First-principles data

Calculations on Ti₂CoPd intermetallic (P4/mmm) with MACE-MPA-0 (machine-learned potential) (remark: without LO-TO splitting) yield a top zone-centre optical mode of 254 cm^-1. Calculations on a (1 0 0)-oriented surface of Mg₅La₂Sc intermetallic (I4/mmm) (5.0 Å thin film) with DFT-r2SCAN (remark: doubtful: the cells may differ in a second way, such as a distortion that only some of them made, so their differences needn't come from the stated change) yield a slab thickness between the outermost nuclei of 3.064 Å. Calculations on the Ga_C defect in B₆C (R-3m) (1 of 8 replaced) with DFT (LDA) yield a DOS near E_F (about ±0.4 eV) of 0.080 states/eV per atom. Calculations on the Mn_Fe defect (site 3 of 4) in Fe₉CoPt₂ intermetallic (P4/mmm) (1 of 18 replaced) with PET-OMat-S (machine-learned potential) yield a substitution energy of 0.01 eV. Calculations on the (110) surface of Hf2CuGa (Fm-3m) (9.2 Å film) with DFT-r2SCAN yield a vacuum work function of 4.25 eV. Calculations on the neutral V_La defect in LaTa₂Ir₂ intermetallic (I4/mmm) (25-atom host supercell, chemical potentials taken from the elemental phases) with PET-MAD-S 1.6 (machine-learned potential) yield a formation enthalpy of 4.52 eV. Calculations on francium cadmium phosphide (FrCdP) (P4/nmm) with PET-MAD-S 1.6 (machine-learned potential) yield a volume per atom of 31.7 Å³ per atom. With LDA (VWN), we obtain for CrIr₃ intermetallic (Pm-3m) a magnetic moment per atom of 0.28 μB/atom. With DFT-HSE06, we obtain for a (1 0 0)-oriented surface of HfAu₅ intermetallic (C2/m) (8.8 Å thin film) (remark: doubtful: it includes the strain energy of another functional's geometry) a γ_surf of 1.09 J/m2. With DFT-PBEsol, we obtain for the neutral V_Co defect in lanthanum cobalt carbide (LaCoC) (P4₂/mmc) (24-atom simulation cell) a DOS near E_F (about ±0.4 eV) of 0.669 states/eV per atom. With DFT-PBEsol, we obtain for the (0001) surface of Fe2Co2Ge (R-3m) (8.2 Å film) a magnetic moment per atom of 1.55 μB/atom. Calculations on ScMg₂Cu₂ intermetallic (P-1) with DFT-HSE06 (remark: doubtful: the cells may differ in a second way, such as a distortion that only some of them made, so their differences needn't come from the stated change) yield a DOS near E_F (about ±0.4 eV) of 0.456 states/eV per atom. Calculations on a neutral In vacancy in RbInP (C2/m) (36-atom cell, from the pure elements) with DFT-PBEsol yield a formation enthalpy of 2.63 eV. With DFT-r2SCAN, we obtain for a (1 0 0)-oriented surface of stannite copper cadmium germanium selenide (5.7 Å thin film) an average nearest-neighbor distance ⟨d_NN⟩ of 2.338 Å, a slab thickness between the outermost nuclei of 5.768 Å and a min. internuclear distance of 2.295 Å. With DFT (LDA), we obtain for lithium aluminum gallium sulfide (Li₃Al₂GaS₆) (Cm) a heat of formation of -1.23 eV atom⁻¹. Calculations on the Al_Ge defect in lanthanum palladium germanide (LaPd₄Ge₂) (P4₂/mnm) (1 of 8 replaced) with PET-OMat-S (machine-learned potential) yield a substitution energy of -0.19 eV. Calculations on strontium calcium niobium oxide (SrCa₂Nb₃O₉) (P-3m1) with vdW-DF-C09 yield a DOS near E_F (about ±0.4 eV) of 0.238 states/eV per atom. Calculations on Cu4As (I4/m) with DFT-HSE06 (remark: doubtful: it includes the strain energy of another functional's geometry) yield a heat of formation of -0.01 eV atom⁻¹. With RS-DDH, we obtain for the Nb_Hf defect in rubidium silver hafnium sulfide (Rb₂Ag₂HfS₄) (C222) (1 of 4 replaced) a calculated largest E_g near the Fermi energy of 1.754 eV, a calculated gap between the highest occupied and lowest unoccupied levels of 1.648 eV, a total spin magnetic moment of the cell of 1 μB and a maximum site-projected spin moment of 0.610 μB. Calculations on potassium sodium zinc oxide (KNaZnO₂) (C2/c) with SCAN+rVV10 yield a calculated bandgap energy of 2.25 eV. With r2SCAN+SOC, we obtain for a (11-20)-oriented surface of strontium magnesium selenide (SrMgSe₂) (R-3m) (10.3 Å thin film) an electron affinity χ of 2.34 eV. Calculations on the neutral V_Ni defect (site 1 of 4) in Hf₂Ni₉Sn intermetallic (P4/mmm) (48-atom host supercell, chemical potentials taken from the elemental phases) with BEEF-vdW (remark: doubtful: it includes the strain energy of another functional's geometry) yield a formation enthalpy of 0.94 eV. Calculations on the Sb_P defect in barium iridium phosphide (BaIrP) (P2₁3) (1 of 16 replaced) with DFT-r2SCAN yield a lattice parameter a of 6.537 Å, a mean distance between the dopant and its 3 nearest neighbours of 2.592 Å and a relative change in mean atomic volume of 1.650 %. With v2-sregTM, we obtain for a (001) film of LaCuIn2 (about 11 Å thick (on the ordered crystal's own axes), with Cd for the outermost In) a DOS near E_F (about ±0.2 eV) of 0.697 states/eV per atom. With DFT-PBEsol, we obtain for In6GaB3P4As6 (C2) (remark: doubtful: it relaxed to a cell whose proportions differ from the given one's by over 8%) a formation energy referenced to the Imm2 phases of In₃Ga₂P₂As₃ and In₃B₂P₂As₃ of 11.24 meV atom⁻¹. Calculations on a sheet of CrSeI (Pmmn) (2 layers) with DFT-HSE06 yield a calculated bandgap energy of 0.99 eV. Calculations on the W_Mo defect (next to 4 S and 2 Te) in a sheet of ordered MoS₁.₅Te₀.₅ (1 of 12 replaced) with DFT-HSE06 yield a calculated largest E_g near the Fermi energy of 1.887 eV and a calculated gap between the highest occupied and lowest unoccupied levels of 1.887 eV. With r2SCAN+SOC, we obtain for a (1 0 0)-oriented surface of tantalum tungsten titanium carbide (Ta₂WTiC₄) (I-4m2) (8.8 Å thin film) (remark: doubtful: it includes the strain energy of another functional's geometry) a γ_surf of 1.56 J/m2. Calculations on a neutral Nb vacancy (site 3 of 3) in TaNb3VN5 (P3m1) (40-atom cell) with DFT-PBEsol yield a DOS near E_F (about ±0.4 eV) of 0.263 states/eV per atom. Calculations on a (0 1 0)-oriented surface of NbW₃Mo₂ intermetallic (Imma) (9.5 Å thin film) with r2SCAN+SOC yield a vacuum work function of 4.15 eV. With PET-MAD-S 1.6 (machine-learned potential), we obtain for Hg2Zn3SeTe4 (R3m) a polycrystalline shear modulus in the Voigt-Reuss-Hill approximation of 18.69 GPa, a polycrystalline Young's modulus (Hill) of 49.24 GPa, a c11 of 73.36 GPa, a c12 of 30.80 GPa, a c13 of 27.99 GPa and a c33 of 84.76 GPa. With DFT-r2SCAN, we obtain for TiV8Mo3 (P3m1) a lattice parameter a of 4.973 Å and a c lattice constant of 7.983 Å.